VPd$_7$ [I4/mmm] (biaxially strained by +3% in the (110) plane) was studied in PBEsol, where its energy relative to the unstrained cell equals 28.15 meV/atom and its mean in-plane stress, positive in tension equals 10.07 GPa.

As measured, TiNi3 (DO24, P63/mmc) has a formation enthalpy of -140 kJ/mol, or -0.36 eV/atom. TiNi$_3$ [P6$_3$/mmc] was studied in WC (remark: doubtful: it includes the strain energy of another functional's geometry), where its formation energy equals -0.5 eV per atom.

Within LDA, CdHgSTe [P3m1] (biaxially strained by +1.5% in the (11-20) plane) (remark: without LO-TO splitting) is found to have a highest zone-center phonon of 247 cm⁻¹.

Within r2SCAN, V$_9$MoW [Cm] (at p = 4.5 GPa) is found to have a density of states within about 0.4 eV of the Fermi level of 1.290 states/eV per atom.